Formula, Symmetry, Functional, Calculated largest Eg near the Fermi energy [eV], Calculated energy of the lowest unoccupied state relative to the highest occupied state [eV], expt.
wurtzite BeO, P63mc, DFT-HSE06, 9.533, 9.533, band gap 10.6 eV